Computed values

PET-OMat-S (machine-learned potential) gives trigonal BiCo2F9 [P321, #150] a polycrystalline shear modulus in the Voigt-Reuss-Hill approximation of 11.02 GPa, a Young's modulus (Voigt–Reuss–Hill average) of 26.91 GPa, a single-crystal elastic constant C11 of 15.48 GPa, a single-crystal elastic constant C12 of 6.57 GPa, a single-crystal elastic constant C13 of 17.66 GPa and a single-crystal elastic constant C33 of 82.11 GPa.

PET-OMat-S (machine-learned potential) gives tetragonal WRh4Al3 [I4/mmm, #139] a ΔE_f of -0.67 eV per atom.

LDA predicts that a sheet of Ge2S3Se (on the lattice of Sn2S3Se) has an EA of 6.30 eV.

HSE06 gives monoclinic Cu2CdGeSe2Te2 [C2, #5] ((010) plane strained biaxially by -0.8%) a distance from selenium to the furthest atom in its first coordination sphere of 2.680 Å and an out-of-plane strain normal to (010) of 0.955 %.

WC predicts that cubic ZrFeRhGa [F-43m, #216] (remark: doubtful: it includes the strain energy of another functional's geometry) has a ΔE_f of -0.59 eV per atom.

MACE-MPA-0 (machine-learned potential) predicts that hexagonal Co2Cu2GaSb [P-6m2, #187] has a volume of 13.4 Å³ per atom.

HISS gives cubic Ag7Al [Fm-3m, #225] a B_0 of 96 GPa.

DD-RSH-CAM gives SrMgSn2O6 [R3] (on the lattice of MgCdSn2O6) a calculated energy band gap of 5.79 eV.

HSE06+D3 gives monoclinic 2,5-dithiobiurea (C2H6N4S2) [P21/c, #14] a volume of 10.7 Å³ per atom.

MACE-MPA-0 (machine-learned potential) predicts that GaB4AsSb4 [Cm] has a B_0 of 93 GPa.

PBEsol predicts that beta2-Na2UF6 has a polycrystalline shear modulus in the Voigt-Reuss-Hill approximation of 25.18 GPa, a Young's modulus (Voigt–Reuss–Hill average) of 65.27 GPa, a single-crystal elastic constant C11 of 78.20 GPa, a single-crystal elastic constant C12 of 38.81 GPa, a single-crystal elastic constant C13 of 29.27 GPa and a single-crystal elastic constant C33 of 137.5 GPa.

r2SCAN gives triclinic La4Ni3PtO10 [P-1, #2] ((001) plane strained biaxially by -3%) a max. atomic spin moment m_s of 1.626 μ_B, an energy relative to the unstrained structure of 19.81 meV atom⁻¹ and an average in-plane normal stress (+ tensile, − compressive) of -8.032 GPa.

mBJ gives orthorhombic MgCdZnHgTe4 [Pmm2, #25] (-1% uniaxial strain parallel to [010]) a calculated energy band gap of 1.47 eV.

PBEsol gives tetragonal Sn3Ge3Se5Te [P4mm, #99] a volume of 24.8 Å³ per atom.

HSE06+D3 gives rhombohedral Sb2Te3 [R-3m] (+1.2% shear strain between [11-20] and [1-100]) a calculated minimum direct band gap of 0.361 eV, an energy relative to the unstrained structure of 0.431 meV atom⁻¹ and a shear stress component of 0.357 GPa.

LDA predicts that tetragonal CuAlOSe [P4/nmm, #129] (at 0.5 GPa) has an electronic density of states near the Fermi level (within about 0.2 eV) of 0.251 states/eV per atom.